Simulation summary

[HSE] Ti6SnSb2 (P-62m), (10-10) surface, 6.2 Å film (remark: doubtful: it includes the strain energy of another functional's geometry): surface energy σ = 1.7 J/m²
[vdW-DF-C09] ZrMnGe (Pnma), (010) surface, 7.4 Å film: work function Φ = 3.7 eV
[PBEsol+D3] ordered Ga0.8Al0.2N (Imm2, No. 44), substitutional C on the N site (CN) (next to 4 Ga), 1 out of 25: computed largest spacing between adjacent energy levels near the Fermi level = 2.027 eV, computed HOMO-LUMO energy gap ΔEHL = 0.000 eV [lab value: Ga0.8Al0.2N (alloy, P63mc): optical gap 3.88 eV (film, n-type, on sapphire, from transmission cut-off near 320 nm, nominal composition, optical transmission)]
[r²SCAN] Zn8Cu4Ag (C2/m, No. 12), neutral Ag on the Cu site (AgCu), calculated in a cell of 26 atoms: electronic density of states near the Fermi level (within about 0.4 eV) = 0.197 states/eV per atom
[HSE] Zn2Co5Mn (100) (I4/mmm, No. 139), d_slab = 4.0 Å: magnetic moment per atom = 1.6 μB per atom
[r²SCAN] GaIn5TeSe5, neutral In-site vacancy (VIn) (site 3 of 5) in a sheet, calculated in a cell of 36 atoms (remark: doubtful): work function Φ = 5.7 eV
[HSE] MoYN3 (P21/m, No. 11): computed Eg = 2.3 eV
[GGA-PBEsol] Co4MoNb (P-3m1, No. 164): softest optical mode frequency at q = 0 (negative if unstable) = 61.31 cm^-1
[HISS] PtTeCl2, neutral Te-site vacancy (VTe) in a sheet, calculated in a cell of 32 atoms (remark: doubtful): valence band maximum below the vacuum level = 7.8 eV
[HSE] ScAsO3 (R3m, No. 160): computed largest spacing between adjacent energy levels near the Fermi level = 5.659 eV, computed HOMO-LUMO energy gap ΔEHL = 5.659 eV
[GGA-PBEsol] Ga6Nb12BC5 (P-31m, No. 162): electronic density of states near the Fermi level (within about 0.4 eV) = 0.389 states/eV per atom
[r²SCAN] Hf4SbAsP2 (11-20) (P-6m2, No. 187), d_slab = 7.4 Å: electronic density of states near the Fermi level (within about 0.2 eV) = 0.560 states/eV per atom
[SevenNet-l3i5 (machine-learned potential)] BiPbO2F (P21/m, No. 11), neutral O-site vacancy (VO) (next to 1 Bi and 3 Pb), 30-atom supercell, referenced to the pure elements: formation enthalpy = 3.4 eV
[r²SCAN] ordered Sn0.5Ge2.5C (Cm, No. 8), substitutional Al on the C site (AlC) (next to 2 Ge and 2 Sn), 1 out of 8: electronic density of states near the Fermi level (within about 0.4 eV) = 0.140 states/eV per atom
[EAM (force field)] AlMo2 (P-3m1, No. 164) (remark: without LO-TO splitting): top zone-centre optical mode = 279 cm^-1
[PBEsol+SOC] NiPuC2 (Amm2, No. 38), substitutional S on the C site (SC), x_S = 25% (remark: doubtful: the average over energy may be far from the value at the Fermi level itself, and can even change the other way): electronic density of states near the Fermi level (within about 0.4 eV) = 1.308 states/eV per atom
[HSE] Zn4CoZr (Pmma, No. 51), substitutional Cu on the Co site (CuCo), x_Cu = 12.5%: electronic density of states near the Fermi level (within about 0.4 eV) = 0.349 states/eV per atom
[r²SCAN] WFeO4Cl (P4/nmm, No. 129) (remark: not the ground state; doubtful): electron effective mass m* = 1.62 m0
[r²SCAN+D3(BJ)] Ta2Y2C3 (001) (C2/m, No. 12), d_slab = 10.9 Å: electronic density of states near the Fermi level (within about 0.2 eV) = 0.421 states/eV per atom
[LDA] B13C2 (R-3m), N substituting for B (next to 5 B and 1 C), 1 in 52: electronic density of states near the Fermi level (within about 0.4 eV) = 0.168 states/eV per atom
[LDA] Zr2HfSTe5 (Cm, No. 8), 2D slab, 1 layer thick: work function Φ = 5.2 eV
[GGA-PBEsol] Sc3Ir2In3, (10-10) film, about 13 Å thick (on the ordered crystal's own axes), with Hf for the outermost Sc: mean distance to the closest neighbouring atom = 2.719 Å, thickness d from the bottommost to the topmost atom = 11.42 Å, dNN between a substituted site and the rest of the film = 2.544 Å
[r²SCAN] Ba6IrO2 (C2/m), La substituting for Ba (next to 3 O), 1 in 18: unit-cell edge length a = 14.82 Å, lattice constant b = 4.415 Å, lattice constant c = 12.29 Å, mean distance between the dopant and its 3 nearest neighbours = 2.252 Å, relative change in volume per atom = -1.966 %
[BEEF-vdW] ZrReS4 (C2/m), sheet, 2 layers: work function Φ = 6.0 eV